DFT results

hybrid DFT (HSE06) predicts that the O<sub>N</sub>–Ti<sub>Al</sub> complex in 2H-aluminum nitride (charge 0, spin 1, about Cs symmetry, nucleus: Al with 4 N at 1.84 to 1.90 Å, 3.16 Å from the atom with the most spin, mean of 2 alike) (remark: the isotropic part lacks core polarization) has a ²⁷Al Fermi contact coupling A<sub>iso</sub> of 12.0 MHz and a ²⁷Al anisotropic hyperfine constant b (A∥ = a + 2b) of 0.91 MHz.